Calculated properties

| compound | space group | case | method | remark | work function Φ [eV] | experiment |
|---|---|---|---|---|---|---|
| (110) Sc₅SiS₄ surface | I4/m | 11.6 Å slab | r²SCAN | - | 2.66 | - |
| MnNb₂S₆ | C2/m | two-dimensional crystal, 2 monolayers | HSE06 | not the ground state | 5.98 | - |
| (100) CaAu₂GaAl surface | I4̄m2 | 6.2 Å slab | GGA-PBEsol | - | 3.81 | - |
| (010) Y₂ScZr₃N₆ surface | C2/m | 4.9 Å slab | r²SCAN | - | 2.63 | - |
| (0001) hexagonal close-packed barium surface | - | 10.7 Å slab | GGA-PBEsol | - | 2.37 | Ba (phase not stated): work function 2.52 eV (mean of literature values, surface cleanliness less certain) |
| (001) TiCuSb surface | I4/mmm | 13.4 Å slab | GGA-PBEsol | - | 3.73 | - |
| (110) YbPb surface | P4/mmm | 5.0 Å slab | MVS | - | 2.69 | - |
| (110) Ir₂Co₃ surface | I4/mmm | 7.5 Å slab | LDA | - | 5.01 | - |
| (100) Sr₂Pt₄Si₃ surface | I4̄m2 | 8.3 Å slab | r2SCAN+D3(BJ)-ATM | - | 3.83 | - |
| MgVN2 | R-3m | (11-20) surface, 7.2 Å film | r²SCAN | - | 3.70 | - |
| OsAl | - | (110) film, about 11 Å thick, with Fe for the outermost Os | WC | - | 4.73 | - |
| PtPd8Zn2 | C2/m | (100) surface, 6.7 Å film | mBEEF | - | 4.61 | - |
| (112̄0) ordered Hf₀.₂₅Zr₀.₇₅Sb₀.₅P₀.₅ surface | P3m1 | 9.5 Å slab | r²SCAN | - | 4.10 | - |
| (110) FeCo₂Ga surface | Fm3̄m | 4.0 Å slab | r²SCAN | - | 4.62 | - |
| (110) PtNiZn₃ surface | C2/c | 8.2 Å slab | r2SCAN+rVV10 | - | 4.57 | - |
| (101̄0) TiV₂ surface | P6₃/mmc | 13.0 Å slab | HSE06 | - | 4.02 | - |